1. triclinic ordered Mg2Zr0.5Ti0.5O4 (space group P-1, No. 2): AM05 harmonic mean of the directional hole effective masses 0.954 m_0